{"formula": "monoclinic Li4Ga3H12(BH4)", "sg": "#6", "xc": "r²SCAN", "ρ_calc [g/cm³]": 1.80, "decomposition energy (negative if stable) [meV/atom]": 23, "cohesive energy [eV atom⁻¹]": 2.62}